PBEsol predicts that cubic magnesium oxide in Fm3̄m (tensile axis ∥ [100], all other σij = 0) (remark: past the first instability in r2SCAN) has a true tensile stress (at 10% tensile strain) of 14.0 GPa.
RPBE gives an ordered alloy with Al on 1 of 8 Ti sites in TiN in Fm-3m (neutral Ti7AlN8 cell of symmetry Fm-3m, in tension along [100], other stresses relaxed) a true tensile stress (at 15% tensile strain) of 27.6 GPa and a true tensile stress (at 17.5% tensile strain) of 26.8 GPa.
r²SCAN gives an ordered alloy formed by replacing 1 out of every 16 W atoms with Zn in tungsten in Im3̄m (charge-neutral W₁₅Zn cell with Pm-3m symmetry, uniaxial tensile loading along [100], all other stress components relaxed to zero) a true tensile stress (at 1% tensile strain) of 3.76 GPa, a true tensile stress (at 2.5% tensile strain) of 8.88 GPa, a true tensile stress (at 5% tensile strain) of 16.2 GPa, a true tensile stress (at 7.5% tensile strain) of 21.4 GPa, a true tensile stress (at 10% tensile strain) of 24.2 GPa and a true tensile stress (at 12.5% tensile strain) of 25.5 GPa.
RPBE gives cubic cobalt monosilicide in P2₁3 (B20 structure, [111] uniaxial tensile loading, lateral stresses relaxed to zero) a true tensile stress (at 30% tensile strain) of 26.9 GPa.
PBEsol gives hexagonal beryllium oxide in P6₃mc (hexagonal wurtzite, tensile loading parallel to [21̄1̄0], cell otherwise free to deform) (remark: past the first instability in r2SCAN) a true tensile stress (at 22.5% tensile strain) of 43.5 GPa, a true tensile stress (at 25% tensile strain) of 44.1 GPa, a true tensile stress (at 27.5% tensile strain) of 44.1 GPa, a true tensile stress (at 30% tensile strain) of 43.6 GPa and a true tensile stress (at 32.5% tensile strain) of 41.1 GPa.
r²SCAN predicts that cubic ruthenium monosilicide in Pm3̄m (tensile axis ∥ [211], all other σij = 0) (remark: past the first instability in r2SCAN) has a true tensile stress (at 7.5% tensile strain) of 16.0 GPa, a true tensile stress (at 10% tensile strain) of 19.3 GPa, a true tensile stress (at 12.5% tensile strain) of 21.3 GPa, a true tensile stress (at 15% tensile strain) of 22.4 GPa, a true tensile stress (at 17.5% tensile strain) of 23.1 GPa and a true tensile stress (at 20% tensile strain) of 23.2 GPa.
PBEsol gives AlN in F-43m (in tension along [110], other stresses relaxed) a true tensile stress (at 1% tensile strain) of 3.00 GPa, a true tensile stress (at 2.5% tensile strain) of 7.14 GPa, a true tensile stress (at 5% tensile strain) of 13.2 GPa, a true tensile stress (at 7.5% tensile strain) of 18.1 GPa, a true tensile stress (at 10% tensile strain) of 22.0 GPa and a true tensile stress (at 12.5% tensile strain) of 25.0 GPa.
RPBE gives GaSb in F-43m (in tension along [100], other stresses relaxed) a true tensile stress (at 1% tensile strain) of 0.51 GPa, a true tensile stress (at 2.5% tensile strain) of 1.32 GPa, a true tensile stress (at 5% tensile strain) of 2.68 GPa, a true tensile stress (at 7.5% tensile strain) of 4.02 GPa, a true tensile stress (at 10% tensile strain) of 5.26 GPa and a true tensile stress (at 12.5% tensile strain) of 6.43 GPa.